DFT results

With r²SCAN+rVV10, we obtain for a VN(001)/P4mm-KNbO3(001)/VN(001) capacitor under short-circuit boundary conditions (16 cation planes thick, ending in NbO2 below and KO above, rock-salt VN strained to fit the film, started as one domain, polarized away from the top interface, at the interface that the polarization points toward) (remark: not checked against measurements) an areal density of contacts from the film's O to the electrode's V of 12.7 per nm², a shortest length of contacts from the film's O to the electrode's V of 2.03 Å, a mean length of contacts from the film's O to the electrode's V of 2.06 Å, an areal density of contacts from the film's Nb to the electrode's N of 6.3 per nm², a shortest length of contacts from the film's Nb to the electrode's N of 2.21 Å and a mean length of contacts from the film's Nb to the electrode's N of 2.21 Å.